single Ti atom on free-standing monolayer 1H-MoTe2 with one Te of the top layer substituted by O, in the ground-state configuration by r²SCAN+rVV10 -> closest Ti–Te distance 2.63 Å